First-principles data

| Crystal | Symmetry | Method | Result |
|---|---|---|---|
| LuBrI$_{2}$ | P2$_{1}$/m, #11 | r2SCAN+D3(BJ) | mean distance from Br to its 3 nearest neighbours 2.917 Å |
| Ca$_{2}$BaI$_{2}$Br$_{4}$ | C2, #5 | r²SCAN | mean distance from Br to its 3 nearest neighbours 3.004 Å; mean distance from I to its 3 nearest neighbours 3.274 Å |
| Sr$_{4}$BrCl$_{7}$ | Pm, #6 | HSE06 | mean distance from Br to its 3 nearest neighbours 3.112 Å; mean distance from Cl to its 3 nearest neighbours 2.964 Å |
| ThNa$_{2}$Br$_{5}$Cl | Cm, #8 | r2SCAN+D3(BJ) | mean distance from Br to its 3 nearest neighbours 2.918 Å; mean distance from Cl to its 3 nearest neighbours 2.780 Å |